First-principles data

r2SCAN+rVV10 gives a neutral vacancy on the Ti sublattice (site 1 of 2) in Ti3Al4C6 (R-3m, No. 166) (cell size N_atoms = 52) a density of states within about 0.4 eV of the Fermi level of 0.233 states/eV per atom.
HSE06 predicts that a neutral Sb-on-Pd antisite defect (site 1 of 3) in Pd4MgBa2Sb3 (P-4m2, No. 115) (cell size N_atoms = 40) has a density of states within about 0.4 eV of the Fermi level of 0.336 states/eV per atom.